DFT results

a C vacancy near the interface of SiO2 on 4H-SiC(1-100), 0.2 Å into the 4H-SiC from interface 2, at a site bonded to 1 O + 3 Si | HSE06 (remark: one site in one model; one charge is only metastable; the defect moves or rebonds away from this site; includes a wider rearrangement of the stack; this method missed its lab check) | E(0/-1) − EV in terms of the 4H-SiC valence band edge: 4.06 eV | EC − ε(0/-1) of 4H-SiC: -0.92 eV | thermodynamic transition level ε(0/-1) relative to the valence band maximum of amorphous SiO₂: 6.56 eV | EC − Et (0/-1, a-SiO₂): 0.92 eV | E(0/-2) − EV in terms of the 4H-SiC valence band edge: 3.84 eV | EC − ε(0/-2) of 4H-SiC: -0.71 eV